Simulation summary

crystal; functional; remark; work of separation to the crystal's plain, relaxed faces [J/m²]; work of cleaving the perfect crystal on the boundary's planes [J/m²]
the (30-31)[1-210] symmetric tilt grain boundary in hcp Hf; r2SCAN meta-GGA; not checked against measurements; 3.29; 4.08